Simulation summary

- PPb6SnTe6 (P1, #1), far configuration: DFT-r2SCAN (remark: doubtful) interaction energy of the pair (negative for attraction) -0.013 eV
- ordered CdSe0.5Te0.5 (Pmn21, #31): DFT (LDA) (remark: doubtful: it includes the strain energy of another functional's geometry) formation energy -0.4 eV/atom
- Ru5Co (P-3m1), Ni substituting for Co, 16.7% Ni: DFT-r2SCAN (remark: doubtful) net spin moment of the cell 7.921 μB
- AgCu2Mg (I4/mmm, #139), (100) slab, 3.8 Å thick film: r2SCAN+SOC work function 4.0 eV
- RuNi2Pt2Pd (I-4m2): PET-OMat-S (machine-learned potential) formation energy 0.0 eV/atom
- Mg3ZnO4 (Cm), Li substituting for Mg (site 1 of 3), 1 in 12: DFT-r2SCAN net spin moment of the cell 1 μB, largest spin moment on one atom 0.164 μB
- MgZr3 (Pmmn, #59), neutral antisite magnesium on the zirconium sublattice (Mg_Zr) (site 2 of 2), Mg-rich environment, 32 atoms per supercell: DFT-PBEsol formation energy 0.5 eV
- CaSc2Zn9 (C2/m, #12), (100) slab, 4.3 Å thick film: DFT-HSE06 calculated band gap 0.0 eV